Computed values

PBEsol on rescaled r2SCAN geometries predicts that decohesion at a (0001) layer of aluminum atoms substituting for ruthenium in Ru (P6_3/mmc, hexagonal) (Al coverage 3.95 atoms nm⁻² or 1 per 4 primitive 1×1 cells, no net cell charge, cleavage through a 2.13 Å interlayer gap) (remark: the same calculation in r2SCAN missed its lab check; may be of another magnetic state) has a change in the relaxed work of separation per Al atom (its segregation energy from the crystal to the new surface, negative if it embrittles) of -0.96 eV and a relative change in the relaxed work of separation (from the pure crystal's) of -10.0 %.